Simulation summary

r2SCAN+rVV10 gives a two-dimensional crystal of BSe (R-3m) (4 ML) an electron affinity (EA) of 2.9 eV.
DFT-HSE06 predicts that Mg_i⁰ in ordered Mg0.5Cd0.5S0.75Se0.25 (Cm) (32-atom cell, μ_i = μ_i(pure element)) (remark: doubtful: it includes the strain energy of another functional's geometry) has an E_form of 1.4 eV.
DFT-r2SCAN predicts that the (100) surface of Pt2Pd2Ni5 (C2/m) (5.2 Å film) has a net magnetic moment μ of 0.7 μB per atom.
DFT-r2SCAN gives the Sr-La-Al compound SrLa3Al8 (Cm) a near-Fermi-level density of states (DOS, window half-width ≈ 0.4 eV) of 0.516 states/eV per atom.
r2SCAN+D3(BJ) gives Y2STe2 (R3m) a volume per atom of 31 A^3/atom.
DFT-HSE06 predicts that V_Ga⁰ (site 4 of 6) in indium gallium antimonide InGa6Sb7 (Cm) (42-atom cell, μ_i = μ_i(pure element)) (remark: doubtful: it includes the strain energy of another functional's geometry) has an E_form of 3.0 eV.
PET-OMat-S (machine-learned potential) gives the Fe-Co-Ni compound Fe2CoNi5 (Cmmm) a transverse sound velocity v_t of the polycrystalline aggregate of 3.301 km s⁻¹ and a Debye temperature (elastic) of 491.7 K.
r2SCAN+SOC predicts that Sc2Rh3Ga (P-3m1) (remark: doubtful: it includes the strain energy of another functional's geometry) has a heat of formation of -1.0 eV atom⁻¹.
DFT (LDA) predicts that a two-dimensional crystal of HfPtSe3Te (C2/m) (2 ML) has a work function φ of 4.9 eV.
TM predicts that a (110)-oriented surface of Ti-W-Ni compound Ti2WNi (P4/mmm) (film thickness 10.9 Å) has a work function φ of 4.5 eV.
HISS predicts that a (10-10)-oriented surface of hafnium platinum germanide HfPtGe (P-62m) (film thickness 5.8 Å) has a work function φ of 4.0 eV.
DFT (LDA) gives the (100) surface of Ga2AlP3 (C2) (5.8 Å film) an IP of 5.7 eV.
r2SCAN+D3(BJ)-ATM predicts that the Ca-Pd-In-Sn compound Ca3PdIn3Sn2 (P-62m) has a near-Fermi-level density of states (DOS, window half-width ≈ 0.2 eV) of 0.265 states/eV per atom.
EV93 gives the Pb4SnS3Se2(100) surface (Imm2) (film thickness 8.4 Å) a computed energy band gap of 1.3 eV.
r2SCAN+D3(BJ)-ATM gives V_Sr⁰ (site 2 of 2) in strontium tantalum titanium oxide Sr3TaTi2O9 (P-3m1) (30-atom cell, μ_i = μ_i(pure element)) an E_form of 4.0 eV.
r2SCAN+D3(BJ)-ATM gives Cl_S in LuSBr (Pmmn) (on 1 of 8 sublattice sites) (remark: doubtful: it includes the strain energy of another functional's geometry) a substitutional energy of 1.2 eV.
DFT-HSE06 gives Br substituting for Te in Ge2SeTe (R3m) (1 in 7) a computed largest energy gap near the Fermi level of 0.909 eV and a computed E_LUMO − E_HOMO of 0.000 eV.
DFT-PBEsol gives Ga_Sn in dolomite-type BaB2SnO6 (on 1 of 4 sublattice sites) a computed largest energy gap near the Fermi level of 3.789 eV and a computed E_LUMO − E_HOMO of 0.000 eV.
DFT-HSE06 gives GaAlNAs (P2221) a computed energy band gap of 0.0 eV.
DFT-PBEsol gives a neutral Cl vacancy in RbMnCl3 (Pm-3m) (40-atom cell, from the pure elements) (remark: doubtful: the run may have ended in a false, metastable or unconverged electronic or spin state) an E_form of 3.8 eV.
DFT (LDA) predicts that SrAgAuSiTe3Se (P1) (remark: doubtful: it includes the strain energy of another functional's geometry) has a SrAg2SiTe3Se–SrAu2SiTe3Se mixing energy (P1 endmembers as reference) of -8.421 meV per atom.
vdW-DF-cx gives K3NaFe2O8 (P-3m1) a maximum local spin moment of 1.288 μ_B.
HISS predicts that the (010) surface of Ni3AgSn3 (Cm) (4.1 Å film) has a near-Fermi-level density of states (DOS, window half-width ≈ 0.2 eV) of 0.440 states/eV per atom.
DFT-PBEsol predicts that a slab model of the (11-20) surface of Ir-Co-Ni compound IrCo2Ni (thickness ≈ 8 Å, Rh substituted for the outermost Co) has a net magnetic moment μ of 0.9 μB per atom.